Computed values

formula  symmetry  system  functional  remark  result
Zn4SSeTe2  P3m1  -  DFT (r2SCAN)  -  heat of formation -0.68 eV atom⁻¹
cubic Mg3Hg  Pm-3m, no. 221  in the unit cell of Mg3In  DFT-PBEsol  doubtful  mean magnitude of the group velocity on the Fermi surface 10.04 10⁵ m/s